Calculated properties

Formula, Symmetry, Case, Functional, Lattice constant a [angstrom], Unit-cell edge length c [angstrom], Crystallographic density Dx [g/cm3], Average nearest-neighbour interatomic distance [angstrom], Shortest Ge–X distance (X in the first shell) [angstrom], Maximum distance from Ge to its first-shell neighbors [angstrom]
Cu6Ge, R-3m, at 6 GPa, DFT-r2SCAN, 4.029, 17.31, 9.292, 2.442, 2.470, 2.477